Within PBEsol, Nb2CuZn2Al (space group C2/m) is found to have an average formation energy E_f for a vacancy set of 2.34 eV.
Within r²SCAN, GdY2Sc3O6(O2)3 (space group Cm) (remark: the magnetic order is undecided) is found to have a magnetization M of 0.4 μ_B/atom.
The (0001) surface of Ba3Pd2 (space group P63/mmc) (slab: large) was studied in RPBE (remark: relaxed again to a volume 9% larger than its try's), where its RPBE adsorption energy of Cl equals -2.68 eV.
NaBa4Lu3H6O6 (space group R-3c) was studied in r²SCAN, where its formation energy per atom equals -2.1 eV atom⁻¹.
Ta24Os5Ir3 (space group Im-3) was studied in PBEsol, where its shear modulus equals 126 GPa and its Young's modulus equals 327 GPa.
Within PBEsol, La4Au9Ga24 (space group C2/m) is found to have a volume per atom of 19 Å³/atom.
Within the Wannier-Mott model (on r2SCAN's masses and permittivity), CdInBr3 (space group Pnma) (remark: by the Wannier-Mott model) is found to have a calculated exciton binding energy included in the optical gap of 0.22 eV.
Ag2SnF6 (space group P-31m) was studied in r2SCAN+rVV10, where its ρ equals 5.52 g/cm³, its signed distance to the hull of all other phases (positive above) equals -36 meV per atom and its cohesive energy (E_coh) equals 3.73 eV atom⁻¹.
The (0001) surface of Na2TlHf6N9 (space group P-31m) was studied in PBEsol, where its VBM depth below vacuum equals 2.6 eV.
The (100) surface of Lu2MoO6 (space group C2/c) was studied in r²SCAN, where its γ_surf equals 1.0 J/m^2.
Sr6Cr2Ge3MoO18 (space group P-3m1) was studied in r²SCAN, where its magnetization M equals 0.0 μ_B/atom.
Within r²SCAN, Ba2Sc8Ir5Cu3 (space group P4/nmm) is found to have a maximum magnetic moment on an individual atom of 0.12 μB, a magnetisation μ0M of 0.00 T, an abs((N_↑ − N_↓)/(N_↑ + N_↓)) at EF of 0.00 % and a magnetic energy difference ΔE = E_other − EFM (lowest-energy other order) of -23 meV per magnetic atom.
Dy7InI8Cl16 (space group P2) was studied in optB86b-vdW, where its formation energy per atom equals -2.0 eV atom⁻¹.
Be2GaAl3O8 (space group P21/c) was studied in r²SCAN, where its formation energy per atom equals -3.0 eV atom⁻¹.
Within r2SCANh, Y4Bi4AuInSn6O28 (space group P1) is found to have a calculated energy band gap of 2.5 eV.
Ni8Ir2Zn8PbTe2 (space group I4/mmm) was studied in r²SCAN, where its formation energy per atom equals -0.2 eV atom⁻¹.
Within r2SCAN+rVV10, CaB2 (space group P6/mmm) is found to have a shear modulus of 111 GPa and a Young's modulus of 257 GPa.
SrCoAl4 (space group Pmma) was studied in r²SCAN, where its calculated energy band gap equals 0.0 eV.
Within r²SCAN, Ti4WC4N (space group R-3m) is found to have a bulk modulus B0 of 294 GPa.
The He interstitial (He_i) in Sc2N (space group I4/m) was studied in r²SCAN, where its binding energy of a single interstitial He atom equals -0.67 eV, its excess volume of the cell with one added He atom over the pristine cell equals 3.5 Å³ and its net cell magnetic moment change ΔM for one added He atom equals 0.01 μB.
Within r2SCAN+U, CuAl3O6(1 1 1) (space group C2) is found to have a γ_surf of 1.6 J/m^2.
Rb2Sc6S9 (space group P-31m) was studied in r²SCAN, where its E_surf for the lowest-energy termination of the most easily formed face equals 0.32 J/m^2.
Within r2SCAN+rVV10, CsRb(SH)(SeH) (space group P4) is found to have a bulk modulus B0 of 18 GPa.
Ba2PdH4 (space group P21/c) was studied in r2SCAN+rVV10, where its shear modulus equals 16 GPa and its Young's modulus equals 41 GPa.
Within an optimally tuned hybrid with spin-orbit coupling, RbAlTiO4 (space group P-1) is found to have a calculated energy band gap of 6.2 eV.
La2SnO2S3(1 0 1) (space group Pnma) was studied in r2SCAN+rVV10, where its γ_surf equals 0.9 J/m^2.
Within r2SCAN+rVV10, CsAgHfSe2S (space group P21/m) is found to have a volume per atom of 27 Å³/atom.
A neutral vacancy on the Te sublattice (V_Te) in CsY2CuTeSe3 (space group Cmcm) was studied in r2SCAN+rVV10, where its change in net magnetic moment per vacancy equals 0.00 μB.
YTaBe2Si2 (space group P-3m1) was studied in r²SCAN, where its bulk modulus B0 equals 135 GPa.
Pr2Ni2Pb (space group Cmmm) was studied in r²SCAN (remark: 4f moments left out), where its magnetization M equals 0.0 μ_B/atom.
Fe8AuAl (space group Pmma) was studied in r²SCAN, where its formation energy per atom equals -0.1 eV atom⁻¹.
Within r²SCAN, K2Zr6O4N5 (space group C2/m) is found to have a magnetization M of 0.0 μ_B/atom.